First-principles data

* silicon atom jump along Si(0)-Si(III)-O at the interface between Si(111) and SiO<sub>2</sub> (model A, entry 1, with Si-Si distance 2.34 Å and Si-O-Si angle 117°): PET-MAD (a learned potential) formation energy relative to the atom in crystalline Si 1.57 eV, migration barrier 2.23 eV